crystal, space group, functional, result
Na3Gd(CO3)3, "Ama2, #40", r²SCAN, averaged Na self-IFC 53 N/m; averaged Gd self-IFC 232 N/m; averaged C self-IFC 903 N/m; averaged O self-IFC 391 N/m
parakeldyshite (Na2ZrSi2O7), -, r²SCAN, averaged Na self-IFC 43 N/m; averaged Zr self-IFC 390 N/m; averaged Si self-IFC 743 N/m; averaged O self-IFC 303 N/m
BaLa2RuO7, "P21/c, #14", r²SCAN, averaged Ba self-IFC 91 N/m; averaged La self-IFC 164 N/m; averaged Ru self-IFC 570 N/m; averaged O self-IFC 147 N/m
orthorhombic cesium calcium iodide, -, r²SCAN+rVV10, averaged Cs self-IFC 20 N/m; averaged Ca self-IFC 67 N/m; averaged I self-IFC 37 N/m
BiGa2RuO8, "Cmmm, #65", r²SCAN, averaged Bi self-IFC 421 N/m; averaged Ga self-IFC 218 N/m; averaged Ru self-IFC 619 N/m; averaged O self-IFC 222 N/m
Zn2AlCr3Se8, "R-3m, #166", r²SCAN, averaged Zn self-IFC 90 N/m; averaged Al self-IFC 119 N/m; averaged Cr self-IFC 175 N/m; averaged Se self-IFC 139 N/m
Ca5Ge3O11, "P-1, #2", r²SCAN, averaged Ca self-IFC 133 N/m; averaged Ge self-IFC 590 N/m; averaged O self-IFC 228 N/m
Ag3P2O7, "Imma, #74", r²SCAN, averaged Ag self-IFC 106 N/m; averaged P self-IFC 914 N/m; averaged O self-IFC 324 N/m